Q: What does r2SCAN+rVV10 give for the reaction Ga-O + HCl → Ga-Cl + H-O of one molecule with one Ga-O bond in non-crystalline InGaZnO4 (at one 1.87 Å bond picked for a low transition state, with the attacked Ga bonded to 5 O, and the leaving O to 2 Ga and 1 Zn at angles of 115° and 123° to the bond, in the product) (remark: a learned potential made the glass; other bonds change too; the molecule falls apart with no barrier; the attacked bond doesn't fully break)?
A: The distance between the attacked Ga and the leaving O is 1.95 Å, the internuclear distance r between the attacked gallium and the chlorine of the attacking molecule is 2.71 Å, the distance between the Cl of the molecule and the transferred H is 2.88 Å and the r(leaving O···transferred H) is 1.06 Å.